Q: What does DFT-r2SCAN give for ordered Ba$_{1.5}$Sr$_{0.5}$S$_3$ [Imm2]?
A: The average distance from Sr to its 5 nearest neighbors is 3.075 Å.

Task: estimate the HSEsol result for a 2D form of ordered W$_{0.5}$Mo$_{0.5}$S$_{1.5}$Se$_{0.5}$ [Pm] (layer count 3).
Answer: calculated minimum direct band gap 1.347 eV

Task: estimate the AM05 result for Hf$_2$Sn$_6$PS$_{15}$ [Cm] (closely spaced impurity pair) (remark: doubtful: it includes the strain energy of another functional's geometry).
Answer: pair interaction energy E$_{int}$ (negative values indicate attraction) -0.568 eV

Q: What does DFT (LDA) give for a MnP-type nickel monosilicide(001) slab (d$_{slab}$ = 8.4 Å) (remark: doubtful: it includes the strain energy of another functional's geometry)?
A: The surface energy per unit area is 2.39 J m-2.

Task: estimate the DFT-PBEsol result for ordered Cd$_{0.5}$Hg$_{0.5}$S [R3m].
Answer: ΔE$_f$ -0.43 eV atom⁻¹

Task: estimate the DFT (LDA) result for AlGaS3 [R3c].
Answer: single-crystal elastic constant C33 180.2 GPa, single-crystal elastic constant C44 40.37 GPa, highest phonon frequency at q = 0 for the cell used in the calculation 403.7 cm-1, VRH Poisson's ratio 0.306, longitudinal acoustic velocity (polycrystalline average) 6.773 km/s and isotropic aggregate V$_S$ 3.584 km/s

Q: What does DFT (LDA) give for rock-salt zirconium mononitride?
A: The length of lattice vector a is 4.531 Å, the D$_{calc}$ is 7.514 g/cc, the average nearest-neighbor distance is 2.265 Å and the shortest nearest-neighbor distance is 2.265 Å.
Experiment gives it a = 4.61 Å (rock salt) and a density of 7.3 g/cm³ (B1, X-ray).

Q: What does PET-MAD-S 1.6 (machine-learned potential) give for a neutral As-site vacancy (8-fold site) in ZrAs$_2$ (zirconium diarsenide) [Pnma] (As-rich environment, 24 atoms per supercell)?
A: The defect formation energy is 1.01 eV.

Task: estimate the DFT-PBE result for a neutral vanadium antisite on the Nb site in NbVC [P3m1] (calculated in a cell of 27 atoms).
Answer: DOS near E$_F$ (about ±0.4 eV) 0.625 states/eV per atom

Q: What does SevenNet-0 (machine-learned potential) give for WTe2 [Pmn21] (remark: doubtful: it includes the strain energy of another functional's geometry)?
A: The ΔE$_f$ is -0.17 eV atom⁻¹.
Experimentally, WTe2 (Pmn21) has a formation enthalpy of -38 kJ/mol (single crystal, 298.15 K, fluorine combustion calorimetry).

Q: What does PBE+D3(BJ) give for the (010) surface of InGa2AlP4 [Cm] (9.9 Å film)?
A: The ionization energy is 5.41 eV.

Task: estimate the HSE06@PBE result for a layered hexagonal aluminium nitride(11-20) slab [P6$_3$/mmc] (d$_{slab}$ = 9.9 Å).
Answer: calculated band-gap energy 3.22 eV
As measured, AlN (phase not stated) has a band gap of 6.0 eV (gate dielectric).